Within r²SCAN+rVV10, a Si atom (bonded to 3 C and Cl) of intact adsorbed SiMe3Cl on fluorinated m-HfO₂(1̄11) at a coverage of 18.3 F atoms nm⁻² (at a coverage of 0.76/nm²) (remark: the surface is metastable, as it has a lower form; a bond of the surface opens) is found to have a shortest Si-C bond distance of 1.84 Å, a length of the longest silicon–carbon bond of 1.85 Å, a Si–Cl bond length of 2.21 Å and a height relative to the topmost heavy atom of the surface before adsorption of 2.0 Å.
A Si atom (in C3H9Si; bonded to 3 C, and to F of the surface) of reacted SiHMe3 (split into C3H9FSi (with F from the slab, with no bond to the surface) and H (on Si)) on F-covered Si(100)-p(2×1) with all dimers doubly occupied (one F per dimer Si) (at a coverage of 0.85/nm²) was studied in r²SCAN+rVV10 (remark: other products may be lower), where its shortest Si-C bond distance equals 1.85 Å, its length of the longest silicon–carbon bond equals 1.86 Å, its Si–F(surf) bond length equals 1.64 Å and its height relative to the topmost heavy atom of the surface before adsorption equals 2.1 Å.
A Si atom (in a molecule with no bond to the surface; bonded to 3 C and Cl) of intact adsorbed SiMe3Cl on amorphous Al2O3 with 7.2 OH per nm² (coverage 0.90 per nm²) was studied in r²SCAN+rVV10 (remark: one small patch, and a learned potential made the glass; the surface is metastable, as it has a lower form; at best metastable, as a reacted form is lower), where its shortest Si-C bond distance equals 1.84 Å, its length of the longest silicon–carbon bond equals 1.86 Å, its Si–Cl bond length equals 2.12 Å and its height relative to the topmost heavy atom of the surface before adsorption equals 0.9 Å.